Calculated properties

supported Ag_6 cluster on the θ-TaN(0001) surface with a complete NH layer in the next N positions, lowest form found, unreacted with the surface by r2SCAN+rVV10 (remark: this method missed its lab check; a larger cell may hold a lower, longer shape; the program warned about an electronic state; the slab's magnetism may be an artefact; an idealized termination) => binding energy per atom against isolated adatoms (positive if bound) 1.33 eV, energy to detach one atom as an isolated adatom 1.73 eV, energy per atom relative to the bulk metal 1.31 eV, binding energy per atom against free atoms (positive if bound) 1.86 eV, energy to split into adsorbed clusters of 4 and 2 atoms 1.83 eV, energy to split into adsorbed clusters of 3 and 3 atoms 1.59 eV
bare Si(100) slab with p(2×2) dimer buckling, Cl atom (bonded to Si of the surface) of reacted Si2Cl6 (split into Cl5Si2 (on Si) and Cl (on Si)), coverage 0.85 per nm² by r2SCAN ΔSCF on r2SCAN+rVV10 geometries (remark: its lab check passed, but had no case like this; other products may be lower) => core-level Cl 2p3/2 binding energy (from the vacuum level of the adsorbate-free surface, calibrated to one measured line) 204.03 eV
fcc Cu(111) / 1 atomic plane of hcp Ru(0001) / fcc Cu(111) junction, listed from the bottom up, coherent, strained by up to 6.5%, close-packed rows parallel, the two leads aligned by r2SCAN + Landauer transport (remark: this method missed its lab check on sharp joins of pure metals; an idealized interface; it has moments that may be an artifact) => specific resistance of one spin channel alone (spin up) 0.548 fΩ m², specific resistance of one spin channel alone (spin down) 0.855 fΩ m²
amorphous-phase In2O3, In atom (bonded to 6 O; to 5 O without the defect; 2.95 Å from the defect) at interstitial H (charge -1; as a hydroxyl; nearest metals In at 2.7 Å, In at 2.9 Å, In at 2.9 Å, In at 3.0 Å and In at 3.2 Å) by r2SCAN (remark: not checked against measurements; a learned potential made the glass; the structure isn't a minimum in HSE06; it may ionize in a larger cell; metals trap two of the electrons, and in HSE06 such forms are almost never as stable as charge +1; includes a lasting rearrangement of the glass; without the cell's charged background, about 0.2 eV higher per unit of positive charge; with the core hole its sign may differ) => initial-state In 1s binding-energy shift (relative to its element's mean in the defect-free film) -0.28 eV, initial-state In 1s binding-energy shift (relative to the same atom without the defect) -0.05 eV
β-ZrF4(100) + 1 ZrF4 unit, reaction Zr* + 4 F* + HCl(g) → ZrF3Cl(g) + HF(g) at the added Zr atom (originally bonded to 6 F), 1.54 nm² cell by r2SCAN+rVV10 (remark: this method missed its lab check on which materials etch) => overall reaction energy per atom removed 2.23 eV
reaction Ir(chd)* + O* → Ir* + cyclo[CH(O)CHCH2CH2CHCH]* on Ir(211), chd: 1,3-cyclohexadiene by optB88-vdW//rev-vdW-DF2 (remark: the same calculation in rev-vdW-DF2 missed its lab check; the barrier may be far too high, as the path may not begin at the reactant's lowest pose) => activation barrier from the separately adsorbed reactants 3.51 eV
the gas-phase ion-pair formation e⁻ + IrMeCl → IrMe⁺ + Cl⁻ + e⁻ by r2SCAN-D4//ωB97X-D3(BJ) (remark: not checked against measurements; a ground state's spin is unsure) => thermochemical threshold energy at 0 K 8.19 eV
amorphous SiO2 with 4.1 OH per 100 Å² of surface, reaction [C4H12NSi]* + Mo(cht)(CO)3 → [C4H12NSi]Mo(cht)(CO)2* + CO (Mo(cht)(CO)3 = tricarbonyl(cycloheptatriene)molybdenum) at a full inhibitor layer of bis(dimethylamino)dimethylsilane (bound by SiMe2(NMe2)2 + H* → SiC4H12N* + C2H7N; 2.1 per nm²), 1.45 nm² cell, gas at 10 Pa by transition-state theory on optB88-vdW//r2SCAN+rVV10 (remark: not checked against measurements; one patch of a glass that a learned potential made; the reference layer relaxed to a lower form; the slab has a lower form; with estimated vibrations) => log10 of the rate constant of desorption of the gaseous product in s⁻¹ (250 °C) 12.9
hydrogenated amorphous silicon carbonitride (SiCN:H) with 39% H (modelled as Si36N22C28H54), reaction Si-C + H2S → Si-SH + H-C of one molecule with one Si-C bond, at one 1.92 Å bond picked for a low transition state, with the attacked Si bonded to 2 N and 2 C, and the leaving C to 1 H and 3 Si at angles of 93°, 102° and 146° to the bond, with the molecule beside it, before it reacts by r2SCAN+rVV10 (remark: the glass is a bond-switching model) => Bader charge of the attacked Si 2.87 e, Bader charge of the leaving C -2.12 e, Bader charge of the molecule's S 0.05 e, Bader charge of the transferred H -0.03 e
amorphous-phase InGaZnO4, In atom (bonded to 4 O; to 5 O without the defect; 1.91 Å from the defect) at an O vacancy (charge 0; the missing O was bonded to 2 In and 1 Ga; nearest metals In at 1.9 Å, In at 1.9 Å, Ga at 3.0 Å, In at 3.1 Å and Ga at 3.5 Å) by r2SCAN (remark: such values missed their lab check, which had only other elements; a learned potential made the glass) => quadrupole coupling C_Q of ¹¹⁵In 167 MHz, field-gradient asymmetry η 0.72
bare Ta(110), reaction aniline → C6H6N* + H* (by C-H scission), 1.23 nm² cell by optB88-vdW//r2SCAN+rVV10 (remark: not checked against measurements) => reaction energy (from the separated reactants to the adsorbed products, with the surface annealed) -3.49 eV
bare (0001)-oriented cobalt surface, ordered monolayer of the phosphonic acid C8H19O3P (R-PO(OH)2 → RPO3* + H2, R = octyl), 3.81 molecules per nm², 1 per cell by r2SCAN+rVV10 on rev-vdW-DF2 geometries (remark: not checked against measurements) => reaction energy per molecule (from the uncoated surface and the gas, negative if favourable) -1.60 eV, work function of the uncoated surface 5.11 eV
acetylacetone (enol) adsorbed on hydroxylated monoclinic ZrO2(-111), with 4.5 bridging OH per nm², coverage 0.75 per nm², intact by r2SCAN+rVV10 (remark: at best metastable, as a reacted form is lower in r2SCAN+rVV10; a bond of the surface opens) => deformation energy of the surface 1.59 eV, deformation energy of the adsorbate 1.86 eV, interaction energy of the deformed adsorbate and surface -4.74 eV, nonlocal dispersion term of the adsorption energy -0.51 eV
Mo (110), bare, reaction Mo(CO)6 → Mo(CO)5* + CO* at a full inhibitor layer of hexafluoroacetylacetone (enol) (bound by Hhfac → C5HO2F6* + ½ H2; 2.6 per nm²), less one molecule per cell,, 1.54 nm² cell by r2SCAN+rVV10 (remark: not checked against measurements; the top may be a constrained point on the way into the layer) => transition-state energy (relative to the separated reactants) -0.70 eV, shift of the transition-state energy by the inhibitor (inhibited less uninhibited surface, each at its best site) 4.62 eV
the reaction CH2NCCH* → CHCNCH* + H* on Ru(10-11) by harmonic transition-state theory on optB88-vdW//rev-vdW-DF2 (remark: the same calculation in rev-vdW-DF2 missed its lab check on barriers) => log10 of the forward rate constant in s⁻¹ (200 °C) 6.6, log10 of the forward rate constant in s⁻¹ (300 °C) 7.8, log10 of the forward rate constant in s⁻¹ (400 °C) 8.6, log10 of the backward rate constant in s⁻¹ (300 °C, per site at unit coverages) 7.7, log10 of the reaction probability per collision from the gas (300 °C) 0.0
a-In–Ga–Zn–O with cation ratio In:Ga:Zn = 1:2:1, O atom (bonded to 1 In and 2 Ga; 3.25 Å from the defect) at an O vacancy holding two H (charge +2; as one H on metal and a hydroxyl; the missing O was bonded to 1 In, 2 Ga and 1 Zn; nearest metals Ga at 1.7 Å, Ga at 2.2 Å, In at 2.4 Å, Zn at 2.5 Å and Zn at 3.6 Å) by LAK on r2SCAN geometries (remark: such values missed their lab check; a learned potential made the glass) => quadrupole coupling C_Q of ¹⁷O 4.94 MHz